First-principles data

## Zn2HgSe2Te (space group Cm), +2.25% shear strain between [100] and [010]
SOGGA results
energy relative to the unstrained cell: 0.784 meV/atom
shear stress: 0.456 GPa